formula	symmetry	case	theory	remark	p-orbital spin population in the atom's PAW sphere [electrons]
rutile SnO₂	-	substitutional Sc on the Sn site, charge +1, spin 1, about C2v symmetry, nucleus: O with 2 Sn at 2.06 Å and 1 Sc at 2.08 Å, 2.9 Å from the atom with the most spin, mean of 2 alike	hybrid DFT (HSE06)	-	0.041
monoclinic ZrO2	P21/c	Hf on Zr's site next to interstitial O, charge +1, spin 1/2, about C1 symmetry, nucleus: O with 1 Hf at 2.05 Å, 2 Zr at 2.09 to 2.15 Å and 1 O at 2.32 Å, 2.32 Å from the atom with the most spin	hybrid DFT (HSE06)	this charge is never the stable one	0.082
hafnon (HfSiO₄)	-	substitutional Sc on the Hf site, charge +1, spin 1, about C1 symmetry, nucleus: O with 1 Si at 1.67 Å, 1 Hf at 2.15 Å and 1 Sc at 2.77 Å, 2.87 Å from the atom with the most spin	hybrid DFT (HSE06)	a lower, rearranged state exists	0.543
h-BN	P6₃/mmc	substitutional Be on the B site adjacent to substitutional Si on the B site, at the measured lattice, charge -1, spin 1/2, about C1 symmetry, nucleus: N with 2 B at 1.42 to 1.43 Å and 1 Si at 1.70 Å, 1.7 Å from the atom with the most spin	hybrid DFT (HSE06)	this charge is never the stable one	0.030
alpha-Al₂O₃	-	substitutional Ga on the Al site adjacent to substitutional Ga on the Al site, charge -1, spin 1/2, about C1 symmetry, nucleus: O with 3 Al at 1.81 to 1.93 Å, 2.27 Å from the atom with the most spin	hybrid DFT (HSE06)	this charge is never the stable one	0.026
m-HfO₂	-	substitutional La on the Hf site adjacent to substitutional Si on the Hf site, charge 0, spin 1/2, about C1 symmetry, nucleus: O with 3 Hf at 2.05 to 2.12 Å, 2.68 Å from the atom with the most spin	hybrid DFT (HSE06)	a lower, rearranged state exists	0.017
alpha-quartz SiO₂	P3₂21	substitutional Al on the Si site adjacent to substitutional Sn on the Si site, charge 0, spin 1/2, about C1 symmetry, nucleus: O with 1 Si at 1.59 Å and 1 Al at 1.69 Å, 2.67 Å from the atom with the most spin	hybrid DFT (HSE06)	HSE06, which gave the structure, may spread the hole too far	0.039
monoclinic Ga₂O₃	-	substitutional Fe on the Ga site adjacent to substitutional Zn on the Ga site, charge 0, spin 2, on the Ga site with 4 O at a mean 1.84 Å and the Ga site with 6 O at a mean 2.00 Å, about C1 symmetry, nucleus: O with 3 Ga at 1.88 to 2.12 Å and 1 Fe at 1.99 Å, 1.99 Å from the atom with the most spin	hybrid DFT (HSE06)	-	0.019